Calculated properties

PBEsol gives VPd2Zn [No. 123] (constrained to the VPd2Au lattice) (remark: doubtful) an electron-phonon coupling constant λ of 0.412.

PBEsol predicts that TaTiSi [No. 69] (constrained to the HfTiSi lattice) has an electron-phonon coupling constant λ of 0.399 and an electrons' mean free path at 300 K of 3.734 nm.

PBEsol gives Ag3Al [Pmm2] an electron-phonon coupling constant λ of 0.358 and an electrons' mean free path at 300 K of 15.21 nm.

r²SCAN predicts that Hf4C3N [No. 221] has an electron-phonon coupling constant λ of 0.335 and an electrons' mean free path at 300 K of 12.59 nm.

r²SCAN predicts that Mg2PtAg [No. 225] has an electron-phonon coupling constant λ of 0.250 and an electrons' mean free path at 300 K of 22.34 nm.

r²SCAN gives Ti3Si [No. 59] an electron-phonon coupling constant λ of 0.418 and an electrons' mean free path at 300 K of 3.293 nm.

r²SCAN gives WRh [No. 51] an electron-phonon coupling constant λ of 0.601 and an electrons' mean free path at 300 K of 6.108 nm.

r²SCAN gives ZrHf3C4 [No. 47] (constrained to the ZrNb3C4 lattice) an electron-phonon coupling constant λ of 0.158 and an electrons' mean free path at 300 K of 31.24 nm.

PBEsol predicts that α-titanium (under uniaxial strain of -0.8% in the [1-100] direction) has an electron-phonon coupling constant λ of 0.597 and an electrons' mean free path at 300 K of 2.663 nm. Experiment gives unstrained Ti (P63/mmc) an electron–phonon coupling constant of 0.38 (by McMillan's formula, from Tc and Debye temperature, mu* = 0.13).

PBEsol predicts that In2NAs [P3m1] (+1.5% biaxial strain in the (10-10) plane) has an electron-phonon coupling constant λ of 0.313 and an electrons' mean free path at 300 K of 9.128 nm.

PBEsol gives HfTaWMo [Cmm2] (on the lattice of TiTaWMo) an electron-phonon coupling constant λ of 0.617 and an electrons' mean free path at 300 K of 6.231 nm.

r²SCAN gives GaAl3 [No. 12] an electron-phonon coupling constant λ of 0.539 and an electrons' mean free path at 300 K of 15.28 nm.

PBEsol gives Ag (elemental silver) (under uniaxial strain of +2% in the [110] direction) an electron-phonon coupling constant λ of 0.127 and an electrons' mean free path at 300 K of 51.75 nm. When unstrained Ag (Fm-3m) is measured, the electron–phonon coupling constant is 0.13 (recommended thermodynamic lambda).

r²SCAN gives Li2AgIn [No. 216] an electron-phonon coupling constant λ of 0.408 and an electrons' mean free path at 300 K of 12.72 nm.

r²SCAN gives Si7C [Amm2] (-3% biaxial strain in the (010) plane) (remark: doubtful) an electron-phonon coupling constant λ of 0.142 and an electrons' mean free path at 300 K of 19.36 nm.

r²SCAN predicts that ReSi (rhenium monosilicide) [No. 198] has an electron-phonon coupling constant λ of 0.820 and an electrons' mean free path at 300 K of 1.944 nm.

PBEsol gives NbMo [No. 65] an electron-phonon coupling constant λ of 0.310 and an electrons' mean free path at 300 K of 14.47 nm.

r²SCAN predicts that TaNbMo6 [No. 38] has an electron-phonon coupling constant λ of 0.256 and an electrons' mean free path at 300 K of 18.19 nm.

r²SCAN gives AlCu [No. 11] an electron-phonon coupling constant λ of 0.307 and an electrons' mean free path at 300 K of 19.13 nm.

PBEsol gives PdAu3 [No. 25] an electron-phonon coupling constant λ of 0.123 and an electrons' mean free path at 300 K of 35.52 nm.

r²SCAN predicts that TiPdAu2 [No. 59] has an electron-phonon coupling constant λ of 0.248 and an electrons' mean free path at 300 K of 7.528 nm.

r²SCAN predicts that RuIr3 [No. 47] has an electron-phonon coupling constant λ of 0.478 and an electrons' mean free path at 300 K of 7.135 nm.

r²SCAN gives IrRu3 [No. 221] an electron-phonon coupling constant λ of 0.640 and an electrons' mean free path at 300 K of 6.154 nm.

r²SCAN predicts that Pd3Zn [No. 47] (constrained to the Rh3Zn lattice) has an electron-phonon coupling constant λ of 0.191 and an electrons' mean free path at 300 K of 18.17 nm.

r²SCAN gives SrInGe [No. 12] an electron-phonon coupling constant λ of 0.308 and an electrons' mean free path at 300 K of 11.10 nm.

r²SCAN gives fluorite-type cobalt disilicide [No. 225] an electron-phonon coupling constant λ of 0.388 and an electrons' mean free path at 300 K of 11.07 nm.

PBEsol gives B2 WMo [No. 221] an electron-phonon coupling constant λ of 0.347 and an electrons' mean free path at 300 K of 14.05 nm.

r²SCAN predicts that Ta4WMoCu2 [No. 38] has an electron-phonon coupling constant λ of 0.489 and an electrons' mean free path at 300 K of 4.025 nm.

r²SCAN gives YScPdPt [No. 38] an electron-phonon coupling constant λ of 0.326 and an electrons' mean free path at 300 K of 6.912 nm.

r²SCAN predicts that AgAl3 [No. 15] has an electron-phonon coupling constant λ of 0.454 and an electrons' mean free path at 300 K of 12.24 nm.

PBEsol predicts that BaSrGaGe [No. 38] (remark: doubtful) has an electron-phonon coupling constant λ of 0.372 and an electrons' mean free path at 300 K of 3.421 nm.

r²SCAN gives ZrV4W [No. 216] (remark: doubtful) an electron-phonon coupling constant λ of 1.030 and an electrons' mean free path at 300 K of 1.232 nm.